First-principles data

Holes in Ag2InGaO4 [P-3m1] was studied in HSE06 + SOC, where its thermopower at 300 K for a doping level of 1e+18 cm⁻³ equals 767 μV/K, its thermopower at 300 K for a doping level of 1e+19 cm⁻³ equals 568 μV/K, its thermopower at 300 K for a doping level of 1e+20 cm⁻³ equals 371 μV/K and its thermopower at 300 K for a doping level of 1e+21 cm⁻³ equals 176 μV/K.